Relaxed structures from a DFT study of Be on Al's site at the As core of the perfect 60° dislocation in AlAs (F-43m)

They can include metastable forms and reference structures, such as a clean host or a free molecule. Learned potentials proposed many of the starting structures, and made any amorphous part.

The defect in the dipole's cell (Al287As288Be, charge -1), relaxed in r2SCAN:
576
Lattice="18.933 -19.7561 -0.9002 22.6942 19.7561 0.4501 0 0 16.0645" pbc="T T T"
As 24.819 -0.435 -0.269
As 23.017 -3.707 -0.015
Al 18.263 -2.893 -0.015
Al 25.323 -2.87 -0.014
As 20.878 -6.99 0.149
Al 23.185 -6.171 0.12
As 30.355 -3.427 0.149
As 20.666 -16.874 0.213
Al 23.043 -16.04 0.208
As 23.206 -13.569 0.231
Al 25.567 -12.777 0.241
As 25.621 -10.281 0.214
Al 20.938 -9.451 0.213
Al 27.963 -9.445 0.247
As 27.972 -6.922 0.178
Al 16.254 -6.124 0.23
Al 30.308 -5.996 0.237
As 16.015 -3.694 0.193
Al 16.137 -16.05 0.272
As 16.29 -13.595 0.331
Al 18.594 -12.742 0.265
As 18.632 -10.285 0.267
Al 14.072 -9.471 0.392
As 14.012 -7.052 0.404
Al 32.897 -2.763 0.449
As 11.129 -0.637 0.356
As 11.786 -10.3 0.518
Al 11.668 -3.015 0.464
Al 9.47 -6.37 0.632
As 40.477 -0.437 0.614
Al 35.97 0.436 0.649
As 7.147 -7.058 0.736
As 33.576 -0.364 0.707
As 9.476 -3.989 0.761
As 36.523 2.855 0.787
Al 5.174 -2.842 0.89
Al 34.492 7.047 0.906
Al 32.188 3.949 0.954
As 32.173 6.348 1.009
As 5.755 -0.429 1.083
Al 8.209 0.332 1.081
Al 1.223 0.446 1.055
As 8.862 2.755 1.133
As 29.925 3.117 1.069
Al 29.849 10.288 1.113
Al 11.371 3.453 1.248
As 11.333 6.008 1.228
Al 27.582 7.083 1.179
As 13.674 9.454 1.239
As 27.546 9.505 1.204
As 25.328 6.188 1.298
Al 13.663 6.929 1.295
As 20.681 9.445 1.329
Al 16.02 10.274 1.307
Al 22.989 10.289 1.3
As 23.049 12.749 1.332
As 16.089 12.764 1.311
Al 25.357 13.61 1.29
As 16.239 2.82 1.422
Al 25.455 3.742 1.357
As 18.407 6.144 1.365
Al 20.715 6.979 1.356
Al 18.45 13.567 1.352
As 18.656 16.033 1.413
As 25.542 16.063 1.373
Al 21.035 16.884 1.419
As 14.422 -0.668 1.54
As 23.215 2.858 1.456
Al 18.543 3.671 1.452
Al 16.607 0.347 1.627
As 21.353 -0.441 1.714
As 28.264 -0.367 1.726
Al 23.612 0.418 1.699
As 19.506 -3.712 2.002
As 26.618 -3.656 2.037
Al 21.779 -2.883 1.962
Al 30.252 0.92 2.002
As 24.4 -6.978 2.143
Al 19.69 -6.162 2.148
Be 14.901 -2.944 2.051
Al 28.96 -2.766 2.089
Al 19.553 -16.033 2.228
Al 22.056 -12.741 2.24
As 22.107 -10.273 2.223
Al 24.436 -9.457 2.213
As 17.412 -7.001 2.226
Al 26.726 -6.138 2.164
As 17.219 -16.902 2.267
As 19.726 -13.573 2.266
As 29.124 -10.326 2.272
Al 17.489 -9.443 2.278
As 31.482 -6.89 2.272
Al 15.194 -12.734 2.352
As 15.206 -10.299 2.384
Al 12.876 -6.203 2.422
Al 33.864 -6.139 2.414
As 12.882 -3.793 2.4
Al 10.642 -9.518 2.546
As 34.032 -3.655 2.464
Al 36.471 -2.867 2.526
As 10.623 -7.118 2.61
As 37.026 -0.442 2.646
Al 39.403 0.423 2.631
Al 6.058 -6.213 2.766
Al 8.459 -3.108 2.799
Al 32.654 0.697 2.755
Al 35.52 3.786 2.814
As 6.141 -3.781 2.874
As 33.227 3.064 2.934
As 35.594 6.212 2.894
Al 31.036 7.115 3.038
As 9.026 -0.737 3.105
As 2.299 -0.41 3.058
Al 4.685 0.438 3.087
As 5.246 2.87 3.113
Al 7.683 3.623 3.136
Al 28.775 3.909 3.105
As 31.005 9.521 3.099
As 7.79 6.119 3.155
As 28.743 6.317 3.169
Al 10.165 6.898 3.218
Al 12.508 10.331 3.229
Al 26.414 10.317 3.228
As 12.665 2.711 3.282
As 14.883 6.124 3.322
Al 24.172 7.01 3.311
As 17.193 9.444 3.322
As 24.128 9.461 3.3
Al 19.523 10.268 3.337
As 26.445 12.754 3.282
Al 21.925 13.58 3.35
Al 13.151 0.229 3.395
As 26.608 2.907 3.367
Al 14.985 3.63 3.388
As 21.89 6.159 3.367
Al 17.212 6.962 3.36
As 19.594 12.737 3.356
As 22.133 16.039 3.417
Al 24.475 16.916 3.395
As 19.763 2.855 3.48
Al 22.04 3.7 3.451
As 17.876 -0.448 3.674
As 24.819 -0.435 3.747
Al 20.137 0.404 3.682
Al 27.042 0.493 3.689
As 16.015 -3.712 3.965
As 23.017 -3.707 3.998
Al 18.267 -2.894 3.976
Al 25.323 -2.869 4.003
Al 23.185 -6.171 4.136
As 20.666 -16.874 4.228
Al 23.043 -16.04 4.223
As 23.206 -13.569 4.247
As 25.621 -10.281 4.23
Al 20.938 -9.451 4.229
As 20.878 -6.99 4.163
As 27.972 -6.922 4.194
Al 16.255 -6.126 4.222
As 30.355 -3.427 4.165
Al 16.137 -16.05 4.288
As 16.29 -13.595 4.346
Al 25.567 -12.777 4.257
Al 18.594 -12.742 4.281
As 18.632 -10.285 4.279
Al 27.963 -9.445 4.263
Al 30.308 -5.996 4.253
Al 14.073 -9.471 4.404
As 14.012 -7.052 4.406
Al 11.671 -3.024 4.385
As 11.133 -0.638 4.37
As 11.786 -10.3 4.532
Al 32.896 -2.763 4.465
Al 9.471 -6.37 4.637
As 40.478 -0.438 4.63
As 33.574 -0.364 4.724
Al 35.969 0.436 4.665
As 7.147 -7.058 4.751
As 9.481 -3.989 4.761
As 36.522 2.855 4.803
Al 5.173 -2.842 4.905
Al 34.492 7.047 4.921
Al 32.188 3.949 4.97
As 32.173 6.348 5.025
As 5.751 -0.428 5.099
Al 8.201 0.334 5.094
Al 1.223 0.446 5.071
As 8.859 2.756 5.148
As 29.926 3.116 5.085
Al 29.85 10.288 5.127
As 11.333 6.004 5.243
Al 27.582 7.083 5.194
As 27.546 9.505 5.219
Al 11.367 3.448 5.257
As 25.328 6.188 5.314
Al 13.663 6.928 5.309
As 20.682 9.447 5.345
As 13.673 9.453 5.255
Al 16.02 10.274 5.323
Al 22.99 10.29 5.316
As 23.049 12.749 5.348
As 16.089 12.763 5.327
Al 25.357 13.61 5.306
As 16.246 2.838 5.436
Al 25.455 3.741 5.373
As 18.41 6.15 5.381
Al 20.718 6.982 5.372
Al 18.449 13.567 5.368
As 18.656 16.033 5.429
As 25.541 16.063 5.39
Al 21.035 16.884 5.435
As 14.409 -0.536 5.535
As 23.214 2.858 5.472
Al 18.552 3.68 5.465
Al 16.65 0.378 5.634
As 21.353 -0.441 5.728
As 28.264 -0.367 5.742
Al 23.613 0.418 5.714
As 19.499 -3.714 6.006
Al 14.934 -2.937 6.015
Al 21.778 -2.882 5.973
Al 30.251 0.92 6.021
As 26.618 -3.656 6.053
Al 28.961 -2.766 6.105
Al 19.553 -16.034 6.244
As 22.107 -10.273 6.239
Al 24.436 -9.457 6.229
As 17.412 -6.999 6.228
As 24.4 -6.978 6.158
Al 19.694 -6.165 6.163
Al 26.726 -6.138 6.18
As 17.22 -16.902 6.283
As 19.726 -13.573 6.282
Al 22.056 -12.741 6.256
As 29.125 -10.328 6.288
Al 17.488 -9.445 6.289
As 31.482 -6.89 6.289
Al 15.194 -12.735 6.367
As 15.205 -10.299 6.398
Al 12.87 -6.255 6.429
Al 33.864 -6.139 6.43
As 12.744 -3.841 6.418
As 34.032 -3.656 6.48
Al 36.471 -2.868 6.542
Al 10.636 -9.528 6.56
As 10.608 -7.129 6.623
Al 39.403 0.423 6.646
As 37.026 -0.443 6.662
Al 6.059 -6.213 6.78
Al 8.467 -3.109 6.803
Al 32.654 0.697 6.772
Al 35.52 3.786 6.83
As 6.147 -3.781 6.886
As 35.594 6.211 6.909
As 33.227 3.064 6.95
As 9.021 -0.735 7.119
As 2.297 -0.41 7.074
Al 4.682 0.439 7.102
As 5.245 2.871 7.13
Al 28.774 3.907 7.121
Al 31.034 7.111 7.054
As 31 9.517 7.115
Al 7.682 3.624 7.153
As 7.789 6.119 7.171
As 28.741 6.315 7.185
Al 10.165 6.896 7.234
Al 12.508 10.33 7.245
Al 26.415 10.317 7.243
As 12.665 2.725 7.302
As 14.884 6.127 7.339
Al 24.173 7.01 7.327
As 17.193 9.445 7.338
As 24.128 9.461 7.316
As 26.446 12.755 7.298
Al 13.14 0.255 7.446
As 26.607 2.906 7.383
Al 14.99 3.635 7.408
As 21.89 6.159 7.384
Al 17.213 6.964 7.377
Al 19.523 10.269 7.354
As 19.594 12.738 7.373
Al 21.925 13.58 7.366
As 22.133 16.039 7.433
Al 24.474 16.916 7.411
As 19.765 2.857 7.497
Al 22.043 3.701 7.467
As 17.879 -0.445 7.694
Al 20.145 0.407 7.698
Al 27.042 0.492 7.705
As 24.819 -0.435 7.763
As 23.014 -3.707 8.012
Al 18.322 -2.88 8
Al 25.322 -2.87 8.017
As 16.08 -3.745 8.088
As 20.665 -16.873 8.245
Al 23.042 -16.04 8.24
As 25.621 -10.282 8.246
Al 20.938 -9.452 8.245
As 20.879 -6.991 8.178
As 27.972 -6.922 8.21
Al 16.268 -6.183 8.246
Al 23.186 -6.171 8.151
As 30.354 -3.427 8.182
Al 16.137 -16.05 8.304
As 23.205 -13.569 8.263
Al 25.567 -12.777 8.273
Al 18.594 -12.742 8.296
As 18.631 -10.284 8.293
Al 27.964 -9.446 8.28
Al 30.308 -5.996 8.27
As 16.29 -13.595 8.362
Al 14.072 -9.481 8.421
As 14.01 -7.057 8.426
Al 11.636 -3.013 8.445
As 11.122 -0.632 8.389
As 11.784 -10.302 8.548
Al 32.896 -2.763 8.481
As 40.477 -0.437 8.646
Al 9.468 -6.374 8.656
As 33.576 -0.364 8.74
Al 35.97 0.436 8.681
As 7.145 -7.06 8.767
As 9.457 -3.992 8.783
As 36.523 2.855 8.819
Al 5.175 -2.843 8.918
Al 34.492 7.045 8.937
Al 32.188 3.948 8.986
As 32.172 6.347 9.041
As 5.747 -0.429 9.114
Al 8.193 0.333 9.111
Al 1.222 0.447 9.087
As 29.925 3.116 9.101
Al 29.848 10.286 9.143
As 8.858 2.754 9.165
Al 27.582 7.082 9.211
As 27.545 9.504 9.236
Al 11.365 3.453 9.281
As 11.333 6.006 9.261
As 25.328 6.187 9.33
Al 13.663 6.929 9.328
As 13.674 9.453 9.272
Al 16.02 10.274 9.339
Al 22.99 10.291 9.332
As 16.089 12.763 9.343
Al 25.357 13.609 9.322
Al 25.455 3.741 9.389
As 18.41 6.151 9.397
Al 20.719 6.983 9.389
As 20.683 9.447 9.361
As 23.049 12.75 9.364
Al 18.45 13.567 9.384
As 18.656 16.033 9.446
As 25.542 16.063 9.404
As 16.248 2.84 9.455
As 23.215 2.858 9.488
Al 18.555 3.681 9.484
Al 21.035 16.884 9.451
As 14.413 -0.529 9.564
As 21.355 -0.441 9.745
Al 16.657 0.383 9.661
Al 23.615 0.419 9.731
As 28.263 -0.368 9.758
As 19.512 -3.714 10.036
Al 21.789 -2.881 9.995
Al 30.252 0.919 10.035
As 26.615 -3.656 10.07
Al 14.92 -2.918 10.091
Al 28.959 -2.767 10.121
Al 24.436 -9.457 10.245
As 24.4 -6.977 10.175
Al 19.701 -6.168 10.181
Al 26.726 -6.138 10.196
As 17.219 -16.902 10.3
Al 19.553 -16.032 10.261
As 19.724 -13.571 10.299
Al 22.055 -12.741 10.272
As 22.106 -10.273 10.256
As 29.125 -10.328 10.305
Al 17.492 -9.455 10.311
As 17.42 -7.008 10.26
As 31.482 -6.89 10.305
Al 15.194 -12.737 10.384
As 15.206 -10.301 10.416
Al 33.864 -6.139 10.446
As 12.739 -3.846 10.444
Al 12.869 -6.262 10.454
As 34.032 -3.655 10.496
Al 10.636 -9.531 10.578
As 10.607 -7.131 10.641
Al 36.471 -2.867 10.558
As 37.026 -0.442 10.678
Al 39.403 0.423 10.663
Al 6.057 -6.215 10.798
Al 8.454 -3.108 10.83
Al 32.654 0.697 10.787
Al 35.52 3.786 10.846
As 6.137 -3.782 10.905
As 35.594 6.211 10.926
As 33.227 3.064 10.966
As 9.015 -0.735 11.135
As 2.297 -0.41 11.09
Al 4.681 0.439 11.12
As 5.245 2.87 11.146
Al 28.774 3.906 11.137
Al 31.034 7.11 11.071
As 30.999 9.516 11.131
Al 7.683 3.623 11.171
As 7.79 6.118 11.188
As 28.741 6.314 11.201
As 12.667 2.723 11.322
Al 10.165 6.896 11.253
Al 24.173 7.01 11.343
As 24.128 9.461 11.332
Al 12.509 10.33 11.262
Al 26.414 10.317 11.26
As 26.445 12.754 11.314
As 26.607 2.905 11.4
Al 14.991 3.636 11.429
As 14.884 6.127 11.356
As 21.89 6.159 11.4
Al 17.214 6.964 11.395
As 17.194 9.445 11.355
Al 19.524 10.269 11.37
As 19.594 12.738 11.389
Al 21.926 13.58 11.382
As 22.135 16.039 11.449
Al 24.477 16.915 11.428
Al 13.145 0.255 11.488
As 19.765 2.857 11.514
Al 22.043 3.701 11.484
As 17.88 -0.444 11.715
Al 20.146 0.407 11.717
Al 27.042 0.492 11.721
As 24.819 -0.435 11.779
As 23.014 -3.707 12.036
Al 18.322 -2.88 12.026
Al 25.322 -2.87 12.036
As 16.08 -3.741 12.135
As 20.879 -6.99 12.198
As 27.971 -6.922 12.226
Al 23.186 -6.171 12.169
As 30.354 -3.427 12.197
As 20.666 -16.874 12.261
Al 16.137 -16.05 12.32
Al 23.043 -16.04 12.256
As 23.205 -13.57 12.279
Al 25.567 -12.777 12.29
Al 18.594 -12.741 12.315
As 18.631 -10.283 12.318
As 25.621 -10.282 12.262
Al 20.938 -9.452 12.262
Al 27.963 -9.445 12.295
Al 16.268 -6.181 12.273
Al 30.308 -5.996 12.286
As 16.29 -13.595 12.38
Al 14.073 -9.481 12.44
As 14.01 -7.057 12.448
As 11.116 -0.633 12.404
Al 11.633 -3.012 12.478
Al 32.896 -2.763 12.497
As 11.784 -10.302 12.566
Al 9.468 -6.375 12.677
As 40.477 -0.437 12.663
Al 35.969 0.436 12.697
As 7.144 -7.06 12.784
As 9.454 -3.993 12.802
As 33.574 -0.364 12.756
As 36.522 2.855 12.836
Al 5.175 -2.844 12.94
Al 32.188 3.948 13.002
Al 34.492 7.045 12.954
As 5.746 -0.429 13.131
Al 8.193 0.332 13.132
Al 1.222 0.447 13.104
As 29.925 3.116 13.117
As 32.172 6.347 13.058
As 8.859 2.753 13.182
Al 27.581 7.082 13.227
Al 29.848 10.286 13.161
Al 11.369 3.446 13.306
As 11.334 6.003 13.279
As 25.328 6.187 13.347
Al 13.663 6.928 13.345
As 13.674 9.453 13.288
As 27.544 9.504 13.252
Al 22.99 10.29 13.349
Al 25.357 13.609 13.339
Al 25.454 3.741 13.406
As 18.41 6.15 13.414
Al 20.718 6.982 13.405
As 20.683 9.447 13.377
Al 16.02 10.274 13.356
As 23.049 12.749 13.381
As 16.089 12.763 13.359
Al 18.45 13.567 13.4
As 25.542 16.063 13.423
As 16.247 2.838 13.473
As 23.214 2.857 13.505
Al 18.553 3.68 13.502
As 18.657 16.033 13.461
Al 21.036 16.884 13.467
As 14.412 -0.538 13.593
Al 16.651 0.379 13.684
Al 23.613 0.418 13.748
As 21.353 -0.441 13.763
As 28.264 -0.367 13.775
Al 21.777 -2.882 14.016
As 19.498 -3.711 14.066
As 26.618 -3.656 14.086
Al 28.961 -2.766 14.137
Al 30.251 0.92 14.054
As 24.401 -6.978 14.192
Al 19.694 -6.164 14.198
Al 26.726 -6.138 14.212
Al 14.937 -2.928 14.168
As 17.219 -16.902 14.316
Al 19.553 -16.034 14.277
As 19.726 -13.573 14.315
Al 22.056 -12.741 14.288
As 22.107 -10.273 14.272
As 29.124 -10.326 14.32
Al 24.436 -9.457 14.261
Al 17.488 -9.444 14.332
As 17.412 -6.997 14.29
As 31.482 -6.89 14.321
Al 15.194 -12.735 14.401
As 15.205 -10.299 14.434
Al 12.87 -6.255 14.479
Al 33.864 -6.139 14.462
As 12.738 -3.842 14.466
As 34.032 -3.655 14.512
Al 10.636 -9.528 14.596
Al 36.471 -2.868 14.574
As 10.607 -7.129 14.66
As 37.026 -0.442 14.694
Al 39.403 0.423 14.679
Al 6.059 -6.213 14.816
Al 32.654 0.697 14.804
As 6.147 -3.781 14.925
Al 8.466 -3.107 14.856
Al 35.52 3.787 14.863
As 35.594 6.212 14.943
As 33.227 3.065 14.983
As 9.027 -0.735 15.15
As 2.298 -0.41 15.107
Al 4.684 0.438 15.139
Al 31.034 7.111 15.087
As 31 9.516 15.148
As 5.245 2.87 15.162
Al 7.683 3.622 15.188
Al 28.774 3.907 15.154
As 7.79 6.118 15.203
As 28.741 6.315 15.217
As 12.67 2.709 15.342
Al 10.165 6.898 15.268
As 24.128 9.461 15.349
Al 12.508 10.331 15.278
Al 26.415 10.317 15.277
As 26.446 12.754 15.331
As 26.607 2.906 15.416
Al 14.986 3.632 15.448
As 14.884 6.126 15.372
As 21.89 6.158 15.416
Al 17.213 6.963 15.411
Al 24.172 7.009 15.36
As 17.194 9.444 15.371
Al 19.523 10.269 15.386
As 19.594 12.737 15.405
Al 21.925 13.58 15.398
Al 24.475 16.916 15.444
As 19.763 2.855 15.531
Al 22.04 3.7 15.501
As 22.133 16.039 15.466
Al 13.187 0.235 15.554
As 17.875 -0.446 15.732
Al 20.138 0.403 15.733
Al 27.042 0.492 15.737
